1. H2O* dissociation to OH* + H* on PF3/Mo(110) with 3.6 PF3 species/nm², lateral cell area: 1.12 nm²: harmonic transition-state theory on rev-vdW-DF2 (remark: this method missed its lab check on clean surfaces' barriers; any barrier to entering the layer is left out) log10(reaction probability per collision from the gas) at 300 °C, site blocking by the layer ignored 0.0
2. the reaction CH3CH2OH* → CH2CH2OH* + H* on Ru(0001) precovered with 1.9 (Cp) per nm², 1.59 nm² cell: harmonic transition-state theory on optB88-vdW//rev-vdW-DF2 (remark: the same calculation in rev-vdW-DF2 missed its lab check on clean surfaces' barriers; any barrier to entering the layer is left out) log10(reaction probability per collision from the gas) at 300 °C, site blocking by the layer ignored -4.6